First-principles data

Compound & Symmetry & System & Method & Remark & Result \\
\hline
τ4-Al$_{3}$FeSi$_{2}$ & Pbcn & - & r2SCAN & - & resistivity at 300 K (a) 120 μΩ cm; resistivity at 300 K (b) 120 μΩ cm; resistivity at 300 K (c) 42 μΩ cm \\
CrSbSe$_{3}$ & P2$_{1}$/m & - & HSE06 & - & electronic permittivity 12.7; refractive index 3.56; birefringence 1.180; reflectance below the gap 0.316; electronic polarisability 23.0 Å³ per formula unit \\
copper molybdenum selenide Cu$_{2}$MoSe$_{4}$ & I-42m & positive charge carriers (holes) & r²SCAN + spin-orbit coupling & The undoped crystal's own electrons and holes change the coefficient by 10 μV/K or more up to 10¹⁸ per cm³ at 900 K, and the second set's often at heavier doping and lower temperature too. Those values hang on the gap, and on giving electrons and holes the same relaxation time. r2SCAN usually makes a gap too narrow. HSE06 gives these bands a gap of 1.51 eV & Seebeck coefficient at 600 K (doping 1e+18 per cm³) 680 μV/K; Seebeck coefficient at 600 K (doping 1e+19 per cm³) 483 μV/K; Seebeck coefficient at 600 K (doping 1e+20 per cm³) 291 μV/K; Seebeck coefficient at 600 K (doping 1e+21 per cm³) 124 μV/K \\
Ba-Al compound BaAl$_{4}$ & I4/mmm & - & r2SCAN & - & vibrational free energy (50 K) 36 meV/atom; vibrational free energy (100 K) 33 meV/atom; vibrational free energy (200 K) 16 meV/atom; vibrational free energy (298 K) -10 meV/atom; vibrational free energy (600 K) -134 meV/atom; vibrational free energy (1000 K) -358 meV/atom \\